Simulation summary

Within PBEsol on HSE06 geometries, Ta incorporated on the Zr sublattice in m-ZrO2 (charge 0, spin 1/2, about C1 symmetry, nucleus: Zr with 7 O at 2.06 to 2.27 Å, 3.47 Å from the atom with the most spin) (remark: hardly checked against measurements for such a metal; the isotropic part lacks core polarization) is found to have an axial ⁹¹Zr hyperfine coupling b (A∥ = a + 2b) of -1.04 MHz.